gaseous ReO2(OMe)⁺, doublet, cation of: methoxodioxorhenium | ωB97X-D3(BJ) | Hirshfeld atomic charge of Re: 1.12 e | Hirshfeld charge of each terminal oxygen attached directly to the central rhenium: -0.15 e | Hirshfeld charge on the methoxy ligand: 0.19 e | integrated spin density on the Re atom (Hirshfeld partitioning): 0.91 | Hirshfeld spin on each terminal O bound directly to the central Re: 0.04 | methoxido ligand spin population from Hirshfeld analysis: 0.02
gaseous ReF3⁻, quartet, anion of: rhenium trifluoride | ωB97X-D3(BJ) | Hirshfeld atomic charge of Re: -0.01 e | Hirshfeld q_min(F): -0.33 e | highest net charge on an individual fluorine atom from Hirshfeld population analysis: -0.32 e | integrated spin density on the Re atom (Hirshfeld partitioning): 2.67 | lowest Hirshfeld spin population on a single F atom: 0.08 | maximum Hirshfeld spin population on a single F atom: 0.12
gaseous ReS2⁺, triplet, cation of: rhenium disulfide | ωB97X-D3(BJ) (remark: a ground state's spin is unsure) | Hirshfeld atomic charge of Re: 0.71 e | Hirshfeld (stockholder) charge of each S atom: 0.14 e | integrated spin density on the Re atom (Hirshfeld partitioning): 1.85 | Hirshfeld spin on each S: 0.08
gaseous Re(NH2)⁺, sextet, cation of: amidorhenium | ωB97X-D3(BJ) | Hirshfeld atomic charge of Re: 0.91 e | sum of Hirshfeld atomic charges in the amido ligand: 0.09 e | integrated spin density on the Re atom (Hirshfeld partitioning): 4.68 | sum of Hirshfeld atomic spin populations over the amido ligand: 0.32
gaseous ReOF5⁻, doublet, anion of: pentafluorooxorhenium | ωB97X-D3(BJ) | Hirshfeld atomic charge of Re: 0.71 e | Hirshfeld atomic charge of O: -0.28 e | Hirshfeld q_min(F): -0.31 e | highest net charge on an individual fluorine atom from Hirshfeld population analysis: -0.28 e | integrated spin density on the Re atom (Hirshfeld partitioning): 0.80 | integrated spin density on the O atom (Hirshfeld partitioning): -0.06
gaseous ReI⁻, sextet, anion of: rhenium monoiodide | ωB97X-D3(BJ) | Hirshfeld atomic charge of Re: -0.50 e | Hirshfeld atomic charge of I: -0.50 e | integrated spin density on the Re atom (Hirshfeld partitioning): 4.80 | integrated spin density on the I atom (Hirshfeld partitioning): 0.20
gaseous ReI5, name: rhenium pentaiodide | ωB97X-D3(BJ) | Hirshfeld atomic charge of Re: 0.17 e | Hirshfeld q_min(I): -0.12 e | highest net charge on an individual iodine atom from Hirshfeld population analysis: 0.02 e | integrated spin density on the Re atom (Hirshfeld partitioning): 1.50 | lowest Hirshfeld spin population on a single I atom: 0.02 | maximum Hirshfeld spin population on a single I atom: 0.22
gaseous ReF, name: rhenium monofluoride | ωB97X-D3(BJ) (remark: a ground state's spin is unsure) | Hirshfeld atomic charge of Re: 0.21 e | Hirshfeld atomic charge of F: -0.21 e | integrated spin density on the Re atom (Hirshfeld partitioning): 3.85 | integrated spin density on the F atom (Hirshfeld partitioning): 0.15